First-principles data

InSbAl2As4 (Pm) by PET-MAD-S 1.6 (machine-learned potential) => bulk modulus K 50 GPa
Pt (Fm-3m, no. 225) by WC => bulk modulus K 277 GPa [experiment: bulk modulus 277 GPa (isothermal)]